DFT results

Q: What does r2SCAN give for ScPd₃Zn₂ in #65?
A: The Bader partial charge averaged over Sc sites is 1.62 e, the Bader partial charge averaged over Pd sites is -0.73 e and the Bader partial charge averaged over Zn sites is 0.28 e.

Q: What does r2SCAN give for triclinic potassium dichromate?
A: The Bader partial charge averaged over K sites is 0.90 e, the Bader partial charge averaged over Cr sites is 2.18 e and the Bader partial charge averaged over O sites is -0.88 e.

Task: estimate the r2SCAN result for ZnGa₂O₄ (zinc gallate) in #74.
Answer: Bader partial charge averaged over Zn sites 1.37 e, Bader partial charge averaged over Ga sites 1.97 e and Bader partial charge averaged over O sites -1.33 e

Q: What does r2SCAN give for Cr₂NiRh₅ in #139?
A: The Bader partial charge averaged over Cr sites is 0.99 e, the Bader partial charge averaged over Ni sites is 0.02 e and the Bader partial charge averaged over Rh sites is -0.40 e.

Task: estimate the r2SCAN result for Ca₂Pt₂Ag in #71.
Answer: Bader partial charge averaged over Ca sites 1.40 e, Bader partial charge averaged over Pt sites -1.23 e and Bader partial charge averaged over Ag sites -0.33 e

Q: What does r²SCAN+U give for Mn₂ScInO₆ in #146?
A: The Bader partial charge averaged over Mn sites is 1.79 e, the Bader partial charge averaged over Sc sites is 2.10 e, the Bader partial charge averaged over In sites is 1.96 e and the Bader partial charge averaged over O sites is -1.27 e.

Task: estimate the r²SCAN+rVV10 result for C₂₁H₂₅NO₆ in #1.
Answer: Bader partial charge averaged over C sites 0.31 e, Bader partial charge averaged over H sites 0.07 e, Bader partial charge averaged over O sites -1.19 e and Bader partial charge averaged over N sites -1.28 e

Task: estimate the r2SCAN result for ScZr₂TaC₄ in #10.
Answer: Bader partial charge averaged over Sc sites 1.73 e, Bader partial charge averaged over Zr sites 1.99 e, Bader partial charge averaged over Ta sites 2.07 e and Bader partial charge averaged over C sites -1.94 e

Task: estimate the r2SCAN result for ScHf₄P₅ in #166.
Answer: Bader partial charge averaged over Sc sites 1.67 e, Bader partial charge averaged over Hf sites 1.81 e and Bader partial charge averaged over P sites -1.78 e

Q: What does r2SCAN give for Zr₅Mn₄Pt in #123?
A: The Bader partial charge averaged over Zr sites is 1.07 e, the Bader partial charge averaged over Mn sites is -0.90 e and the Bader partial charge averaged over Pt sites is -1.78 e.

Task: estimate the r2SCAN result for LaCl₂F in #15.
Answer: Bader partial charge averaged over La sites 2.25 e, Bader partial charge averaged over Cl sites -0.74 e and Bader partial charge averaged over F sites -0.78 e

Task: estimate the r2SCAN result for HfTi₂O₆ in #12.
Answer: Bader partial charge averaged over Hf sites 2.80 e, Bader partial charge averaged over Ti sites 2.35 e and Bader partial charge averaged over O sites -1.25 e

Task: estimate the r2SCAN result for La₈Co₂Pt₃ in #12.
Answer: Bader partial charge averaged over La sites 1.05 e, Bader partial charge averaged over Co sites -1.56 e and Bader partial charge averaged over Pt sites -1.75 e

Q: What does r2SCAN give for Sr₃Ni₂Ge₃ in #63?
A: The Bader partial charge averaged over Sr sites is 1.31 e, the Bader partial charge averaged over Ni sites is -0.59 e and the Bader partial charge averaged over Ge sites is -0.91 e.

Q: What does r2SCAN give for HfTi₂Rh₅ in #55?
A: The Bader partial charge averaged over Hf sites is 1.67 e, the Bader partial charge averaged over Ti sites is 1.52 e and the Bader partial charge averaged over Rh sites is -0.94 e.

Q: What does r2SCAN give for IrCu₄Zn₃ in #71?
A: The Bader partial charge averaged over Ir sites is -0.90 e, the Bader partial charge averaged over Cu sites is -0.04 e and the Bader partial charge averaged over Zn sites is 0.36 e.

Task: estimate the r2SCAN result for Ba₂Cu₂PaS₅ in #12.
Answer: Bader partial charge averaged over Ba sites 1.47 e, Bader partial charge averaged over Cu sites 0.46 e, Bader partial charge averaged over Pa sites 2.13 e and Bader partial charge averaged over S sites -1.20 e

Q: What does r2SCAN give for BaAgCr2O8 in P-1?
A: The Bader partial charge averaged over Ag sites is 1.19 e, the Bader partial charge averaged over Ba sites is 1.69 e, the Bader partial charge averaged over Cr sites is 2.15 e and the Bader partial charge averaged over O sites is -0.90 e.

Task: estimate the r2SCAN result for C14 ZrV₂.
Answer: Bader partial charge averaged over Zr sites 1.00 e and Bader partial charge averaged over V sites -0.50 e

Task: estimate the r2SCAN result for MgRhTe in #216.
Answer: Bader partial charge averaged over Mg sites 1.62 e, Bader partial charge averaged over Rh sites -1.16 e and Bader partial charge averaged over Te sites -0.46 e

Task: estimate the r2SCAN result for MgAgIn₂ in #166.
Answer: Bader partial charge averaged over Mg sites 1.39 e, Bader partial charge averaged over Ag sites -0.25 e and Bader partial charge averaged over In sites -0.57 e

Task: estimate the r²SCAN+rVV10 result for Sr2AcPaAs4 in P2/m.
Answer: Bader partial charge averaged over Sr sites 1.43 e, Bader partial charge averaged over Ac sites 1.81 e, Bader partial charge averaged over Pa sites 1.93 e and Bader partial charge averaged over As sites -1.65 e

Task: estimate the r2SCAN result for Ga₄NbO₈ in #12.
Answer: Bader partial charge averaged over Ga sites 1.99 e, Bader partial charge averaged over Nb sites 2.52 e and Bader partial charge averaged over O sites -1.31 e

Task: estimate the r2SCAN result for NiPtGa₂ in #12.
Answer: Bader partial charge averaged over Ni sites -0.25 e, Bader partial charge averaged over Pt sites -0.83 e and Bader partial charge averaged over Ga sites 0.54 e